At the r²SCAN level, a vanadium-on-gallium substitution in CuAu-ordered GaAlAs₂ (chemically ordered alloy) shows a nearest-neighbour V–As distance, charge state 0 of 2.47 Å, an off-center displacement of V (charge state 0) of 0.03 Å, a nearest-neighbour V–As distance, charge state -1 of 2.50 Å and an off-center displacement of V (charge state -1) of 0.11 Å.